Compound & Space group & Case & Method & Li off-site displacement Δr [Å] \\
\hline
wurtzite GaN & P63mc & Li on Ga's site, neutral, 2 unpaired electrons & r²SCAN & 0.07 \\